Calculated properties

Q: What does rev-vdW-DF2 give for SiH2I2(ads) → SiH2I(ads) + I(ads) on WSi2(112) (tetragonal, Si termination, Cl precoverage 8.0 nm⁻²) (1.24 nm² cell) (remark: this method missed its lab check on clean surfaces' barriers; the surface itself rearranges; the layer rearranges into a lower form than its reference; the layer has a lower arrangement that the search missed; counts from the reactant's rearranged layer; the top may be too high, as its layer is in a higher form than the reactant's; may include a further rebuilding of the surface; no saddle, and the path may rise further)?
A: The activation energy along the proposed path, from the adsorbed reactant is 2.51 eV.

Task: estimate the TASK result for an O vacancy with added NH near the interface of amorphous Al2O3 on amorphous InGaZnO4 (1.5 Å into the amorphous InGaZnO4 from interface 1) (remark: one site in one model; a metastable level in HSE06; the glass itself may hold the carrier; the passivant doesn't stay bonded at the defect; includes a wider rearrangement of the stack; an unsure charge correction; the same calculation in HSE06 missed its lab check).
Answer: +4/+3 CTL referenced to the VBM of amorphous InGaZnO4 0.69 eV

Q: What does DFT-r2SCAN give for an O atom (bonded to 3 In and 1 Zn; 3.23 Å from the defect) at interstitial H (charge +1; as a hydroxyl; nearest metals Zn at 2.2 Å, Zn at 2.5 Å, In at 2.6 Å, In at 2.6 Å and In at 2.8 Å) in amorphous In-Zn-O with In:Zn = 1:2 (remark: not checked against measurements; a learned potential made the glass; without the cell's charged background, about 0.2 eV higher per unit of positive charge; with the core hole its sign may differ)?
A: The O 1s BE shift (initial state only) vs. mean O BE of the defect-free film is -0.11 eV and the initial-state contribution to the O 1s binding energy shift, referenced to the same atom with no defect present is 0.26 eV.

Task: estimate the r2SCAN+rVV10 result for Sn(NMe2)4 adsorbed on Ge(100)-(2×1), with one H on each dimer atom (coverage 0.78 per nm², intact) (remark: at best metastable, as a reacted form is lower in r2SCAN+rVV10).
Answer: minimum non-bonding separation of adsorbate N from surface H 2.39 Å

Task: estimate the r2SCAN+rVV10 result for a C atom (in C4H10AlO; bonded to 3 H and C; 3.2 Å above the adsorbate-free surface's top heavy atom) of reacted AlMe2(OiPr) (split into C4H10AlO (on Ga and O) and CH3 (on Ga)) on clean β-Ga2O3(010) surface (coverage 0.73 per nm²) (remark: the surface is metastable, as it has a lower form; other products may be lower).
Answer: d_C-H 1.09 Å and bond length d(C-C) 1.51 Å

Task: estimate the PBEsol ΔSCF on r2SCAN geometries result for the Si–Cd complex (Si_Ga–Cd_Ga) in gallium monophosphide (GaP) (charge 0, atom: Cd with 4 P at 2.49 to 2.53 Å, part of the defect) (remark: such values missed their lab check, which had only other elements; one k-point can split like atoms by about 0.3 eV).
Answer: Cd 3d BE shift referenced to the cadmium-on-gallium defect with charge -1 0.33 eV

Task: estimate the rev-vdW-DF2 result for breakdown of Hf(HCl)(NH)Cl already adsorbed on Hf/N-terminated HfN(100) into Hf(NH)Cl* and HCl* (remark: this method missed its lab check; freeing the products takes more than this barrier; a reactant or product has no intact minimum; further bonds break past the saddle).
Answer: transition-state energy relative to the adsorbed reactant 0.17 eV

Q: What does HSE06 ΔSCF give for an N atom (bonded to 1 Si at 1.89 Å, 1 Al at 1.96 Å and 2 Ga at 1.97 Å; bonded to the added Si; 1.3 Å into the Al0.25Ga0.75N from the interface at the metal face (0001) of Al0.25Ga0.75N) at a Ga dangling bond (backed by three N) with Si in place of the Ga (charge 0; 0.5 Å into the Al0.25Ga0.75N from the interface at the metal face (0001) of Al0.25Ga0.75N) in a stack of SiO2 on polar-face Al0.25Ga0.75N (remark: atoms' shifts narrowly missed their lab check; one small model of the interface)?
A: The defect-induced shift in the N 1s binding energy of the same atom is 0.13 eV.